Computed values

## monoclinic Na₂YBiTe₄ (P2/m)
LDA results
remark: doubtful
hole mass (harmonic mean over directions): 0.364 m_e

## trigonal Hf₃SSe₅ (P3m1)
TM results
hole mass (harmonic mean over directions): 0.277 m_e

## rhombohedral CdB₂GeO₆ (R3̄)
rMGGAC results
remark: doubtful
hole mass (harmonic mean over directions): 1.675 m_e

## tetragonal HfZrN₂O (I4mm)
PBEsol results
remark: doubtful
hole mass (harmonic mean over directions): 0.587 m_e

## monoclinic Zn₄TaPN₆ (Cm)
mBJ results
hole mass (harmonic mean over directions): 1.364 m_e

## trigonal ordered ZnSe₀.₇₅Te₀.₂₅ (P3m1)
PBEsol+D3(BJ) results
hole mass (harmonic mean over directions): 0.234 m_e

## monoclinic CsRb₂InBr₂Cl₂ (P2/m)
HSE06 results
remark: doubtful
hole mass (harmonic mean over directions): 2.216 m_e

## Al7As2Sb5 (R3m)
LDA results
hole mass (harmonic mean over directions): 0.202 m_e